Calculated properties

* La2RhPtP2 (P-6m2), (11-20) surface, 6.2 Å film: HSE density of states within about 0.2 eV of the Fermi level 0.545 states/eV per atom
* Ca2LaAl9 (R-3m), Mg substituting for Ca, 1 in 8: SevenNet-0 (machine-learned potential) substitution energy 0.99 eV
* V6RhPd (Pm-3, no. 200): r²SCAN density of states within about 0.4 eV of the Fermi level 1.089 states/eV per atom
* Sc6CuTeSe (P-6, no. 174): rMS-RPBEl theoretical band gap 0.00 eV
* La3Ru2Sn7 (P2/m, no. 10), neutral La self-interstitial, 24-atom supercell: GGA-PBEsol density of states within about 0.4 eV of the Fermi level 0.568 states/eV per atom
* Ti4Mn2FePd (I-4m2, no. 119): GGA-PBEsol volume 13.2 Å³ per atom
* Pb7S2Se2Te3 (P-1), (110) surface, 8.5 Å film: GGA-PBEsol surface energy 0.38 J/m²
* U2N2S (P-3m1, no. 164), neutral N self-interstitial, 30-atom supercell: r²SCAN density of states within about 0.4 eV of the Fermi level 0.753 states/eV per atom, spin polarisation near the Fermi level 97.00 %, net spin moment of the cell 21 μB, largest spin moment on one atom 1.545 μB
* ordered In0.375Ga0.625P (Amm2, no. 38): r2SCAN+D4 theoretical widest gap near the Fermi level 1.612 eV, theoretical gap between filled and empty levels 1.612 eV
* CaMg2PBi (P3m1, no. 156): GGA-PBEsol elastic constant C13 26.12 GPa, elastic constant C33 76.65 GPa, elastic constant C44 35.90 GPa, Poisson's ratio (Hill average) 0.235, longitudinal speed of sound in a polycrystal 4.471 km/s, transverse speed of sound in a polycrystal 2.630 km/s
* Cs2BaSn2S4 (C2/m), (010) surface, 6.2 Å film: r2SCAN+SOC (remark: doubtful: it includes the strain energy of another functional's geometry) surface energy 0.34 J/m²
* Y6SiAs2Se3 (C2/m, no. 12), neutral Se-on-As antisite, 36-atom cell, chemical potentials of the pure elements: HSE (remark: doubtful: it includes the strain energy of another functional's geometry) formation energy -0.33 eV